Calculated properties

With r2SCAN molecular dynamics, we obtain for one impact of a neutral 25 eV Kr atom on initially clean Si(100)-p(2×2) buckled-dimer surface with F at a coverage of 13.5 × 10¹⁴ cm⁻² (incident along the normal, on a line that passes 0.72 Å from F 1.0 Å above the top and 1.81 Å from Si 0.2 Å below the top, slab at 0 K, depths below the host's highest atom, negative above it) (remark: the total energy wasn't well conserved; one trajectory, not a mean) a rise in potential energy 1.3 fs into the simulation of -0.01 eV, a rise in potential energy 9.8 fs into the simulation of 0.11 eV, a rise in potential energy 18.5 fs into the simulation of 1.34 eV, a rise in potential energy 27.7 fs into the simulation of 5.77 eV, a rise in potential energy 29.8 fs into the simulation of 6.53 eV and a rise in potential energy 40.2 fs into the simulation of 5.49 eV.
With optB88-vdW//rev-vdW-DF2, we obtain for the reaction IrCp(CO)2* → Ir(CO)2* + (Cp)* on Ir(111) precovered with 1.2 (Cp) per nm² (1.61 nm² cell) (remark: the same calculation in rev-vdW-DF2 missed its lab check on clean surfaces' barriers; an adsorbate's ring lies on the surface, and has nearly left its metal) a forward barrier Ea,fwd, referenced to the adsorbed reactant of 0.52 eV.
With r2SCAN+rVV10, we obtain for a free-standing (101) film of 8 cation layers cut from polar orthorhombic (Pca21) Hf0.5Zr0.5O2 (polar axis c, Hf and Zr in alternate planes, with 1 HF taken up on each face per 37 Å² cell) (remark: the same calculation in HSE06 missed its lab check; it may have no barrier to the lower form; sensitive to the arrangement of H; only metastable; the k-mesh can miss a band edge) a bulk-referenced ionization potential of the positively polarized surface of 6.69 eV and an IE from the bulk valence band edge (P⁻ face) of 8.90 eV.
Calculations on the C(O)–Li(i) pair in α-quartz silica (No. 154) (charge 0, spin 1/2, about C1 symmetry, nucleus: Si with 3 O at 1.61 to 1.62 Å and 1 C at 1.83 Å, 1.83 Å from the atom with the most spin) with DD-PBE0 on HSE06 geometries (remark: the isotropic part lacks core polarization) yield a ²⁹Si isotropic hyperfine coupling constant of 48.8 MHz and a ²⁹Si anisotropic HFCC A_aniso (A∥ = A_iso + 2A_aniso) of -1.31 MHz.
Calculations on the gas-phase reaction LaCp2(NEt2) → LaCp2 + NEt2 with a collision-limit estimate on PBE0-D3(BJ) (remark: not checked against measurements) yield a log10 k∞ (s⁻¹), upper bound, 200 °C of -15.4, a log10 k∞ (s⁻¹), upper bound, 300 °C of -9.1 and a log10 k∞ (s⁻¹), upper bound, 400 °C of -4.7.
Calculations on an ordered monolayer of the phosphonic acid C8H19O3P (R-PO(OH)2 → RPO3H* + H*, R = octyl, H* on a surface anion) on bare monoclinic ZrO2(001) with BEEF-vdW on rev-vdW-DF2 geometries (remark: not checked against measurements; the surface may rebuild to a lower form; a small difference, which magnifies errors; at one density or more, protons moved, so the layer isn't quite the equation's product; at one density or more, includes a rearrangement of the surface) yield an incremental reaction energy per added molecule (2.48 → 3.73 nm⁻², negative if exothermic) of -2.3 eV.
Calculations on Y migration by the vacancy mechanism in ScAl (Pm-3m) (on Sc's site, paired with a vacancy of Sc, rich limits set by the pure elements or spontaneous vacancies, ignoring other compounds) with PBEsol on r2SCAN geometries (remark: the same calculation in r2SCAN missed its lab check; the whole cell distorts, so it may depend on the cell's size; an upper bound; diffusion in real samples may be far faster) yield a Q with thermal equilibrium vacancies (Sc-rich limit) of 2.87 eV and a Q with thermal equilibrium vacancies (Al-rich limit) of 1.94 eV.
Calculations on the reaction O(surface) + Cl2(g) → 2 Cl(surface) + 1/2 O2(g) on initially bare Cu2O(111), after replacing 2.4 O per nm² by 2 Cl each (1.24 nm² cell) with rev-vdW-DF2//r2SCAN+rVV10 (remark: not checked against measurements; a rebuilt layer, which a real surface needn't reach) yield an average ΔE of reaction over the coverage range from zero to the present coverage of -1.78 eV.
With HSE06, we obtain for C(Si) in β-silicon nitride (net spin 1 μB at charge -1 and 0 μB at charge -2) (remark: one charge is never the lowest (negative U); such values missed their lab check) a FWHM at 0 K of the luminescence from hole capture by a centre of charge -2 of 0.83 eV.
With r²SCAN, we obtain for an O atom (bonded to 3 In and 1 Ga; 3.82 Å from the defect) at an O vacancy (charge 0; the missing O was bonded to 1 In and 2 Ga; nearest metals Ga at 1.7 Å, Ga at 2.0 Å, In at 2.4 Å, In at 2.9 Å and Ga at 3.7 Å) in amorphous InGaO_x (In/Ga = 2/1) (remark: such values missed their lab check; a learned potential made the glass; it may ionize in a larger cell) a C_Q (e²qQ/h) of ¹⁷O of 2.47 MHz and a quadrupolar asymmetry of 0.75.
Calculations on formation of cyclo[C(CH2CH3)CH2CH2CH2CH2]* and H* from cyclo[CH(CH2CH3)CH2CH2CH2CH2]* on the RuAl(110) facet with Al/Ru termination with rev-vdW-DF2 yield a breaking C-H bond distance at the TS of 1.63 Å, a magnitude of the imaginary vibrational wavenumber at the saddle point, slab kept rigid of 889 cm-1, a net atomic Bader charges summed over the adsorbate in the transition state of -0.23 e and a ZPE correction to the forward barrier of -0.15 eV.
With RPBE on r2SCAN geometries, we obtain for Ge(O) in iridium oxide (No. 136) (remark: not checked against measurements) a Ge impurity formation energy, referenced to bulk Ge and O2 of 4.69 eV.
Calculations on a free-standing (101)-cut membrane of rutile-structured GeO2 (P42/mnm) comprising 6 cationic layers (2×1 cell, with 2 HF taken up on each face per 46 Å² cell) with r2SCAN+rVV10 (remark: not checked against measurements; sensitive to the arrangement of H; the k-mesh can miss a band edge) yield an IP (average of both sides) of 8.16 eV, an electron affinity E_vac − EC (avg. of both sides) of 5.75 eV and a calculated bandgap energy (counting any surface states) of 2.40 eV.
Calculations on polar orthorhombic (Pca21) Hf0.5Zr0.5O2 ((101) film at -1% biaxial strain, one quasi-random Hf16Zr16O64 cell, uniform polarization reversal with the polar and spacer layers swapping roles) with HSE06 on r2SCAN+rVV10 geometries (remark: not checked against measurements; may be too low, as this method's own top may lie elsewhere) yield a ΔEsw (switching barrier) of 32.4 meV per formula unit.
With r²SCAN, we obtain for tetragonal (P42/nmc) Hf0.25Zr0.75O2:Ba with Ba at a cation-site fraction of 3.12% and compensating V_O at an O-site fraction of 1.56% (stress-free, one quasi-random Zr24Hf7BaO63 cell) (remark: not checked against measurements; the tetragonal cell is distorted, and is tetragonal only on average) an average high-frequency dielectric constant ε∞ of 4.95.
With PBEsol ΔSCF on r2SCAN+rVV10 geometries, we obtain for a C atom (bonded to 2 H, N and C; one of 8 alike) of intact adsorbed Hf(NEt2)4 on hydroxyl-covered monoclinic HfO2(-111) with OH densities of 2.3 nm⁻² (terminal) and 2.3 nm⁻² (bridging) (coverage 0.57 per nm²) (remark: not checked against measurements; at best metastable, as a reacted form is lower) a core-level C 1s binding-energy shift (relative to C bonded to 2 H, N and C in gaseous Hf(NEt2)4, a mean over 8 such atoms) of -0.48 eV.